First-principles data

compound, symmetry, method, remark, result, expt.
PbHf₃, I4/mmm, r²SCAN, -, volumetric mass density 13.86 g/cc; decomposition energy (negative if stable) 20 meV/atom; cohesion energy 5.60 eV atom⁻¹; Fermi-level density of states 0.67 per eV per atom, -
InSr₃P₃, Pnma, r2SCAN+rVV10, -, shear modulus G 28 GPa; Young modulus 70 GPa, -
HfBa₂O₄ (001) surface, I4/mmm, r²SCAN, "on (001), next to Ba and O", "DFT-r2SCAN reaction barrier for H₂ dissociation from the adsorbed molecular precursor 0.18 eV; Ea(H₂(g) dissociative adsorption, r2SCAN) 0.074 eV; EFS(H₂ dissociation, adjacent fragments, r²SCAN) 0.02 eV; r²SCAN transition state energy for dissociative chemisorption of H₂ 0.07 eV", -
HfB, Cmcm, r²SCAN, -, formation energy -0.8 eV atom⁻¹, HfB (phase not stated): formation enthalpy -47 kcal/mol (298 K)
AgNd₃SiS₇, P6₃, HSE06, 4f levels left out, calculated band gap Eg 2.6 eV, -
InNi₂Sc₂, P4/mbm, PBEsol, -, net magnetic moment μ 0.0 μ_B/atom, -
RhLiGe₄, I4/mcm, r2SCAN+rVV10, -, volumetric mass density 7.06 g/cc; cohesion energy 4.20 eV atom⁻¹; Fermi-level density of states 0.192 per eV per atom, -
Pb₂TeO₅, C2/c, G0W0 from r2SCAN (with r2SCAN's spin-orbit coupling added), -, calculated minimum direct band gap (G0W0+SOC) 3.92 eV; calculated G0W0+SOC direct–fundamental gap difference 0.25 eV, -
TaSbO₄ (12̄0) surface, P1̄, r²SCAN, -, E_surf 0.6 J/m², -
MnGe2Se4, P-1, HSE06, -, calculated smallest valence-to-conduction band separation at the same k-point 1.11 eV, -
CdGeO3, C2/c, "HSE06 (on a learned potential's structures, which DFT didn't relax again where its forces were small, with any size correction from that potential's own relaxations, and in HSE06's lattice)", -, HSE06 migration barrier of interstitial Cu along the lowest-energy path 0.718 eV, -
SnPd₅P (100) surface, P4/mmm, r²SCAN, -, E_surf 1.3 J/m², -